Simulation summary

Ac<sub>3</sub>Al<sub>2</sub>CrO<sub>9</sub> (P-3m1) was studied in r2SCAN+U, where its mean spins with what they induce (Cr) equals 3 μB.

MnGeTeO6 (P-31c) was studied in r2SCAN+U, where its mean spins with what they induce (Mn) equals 5 μB.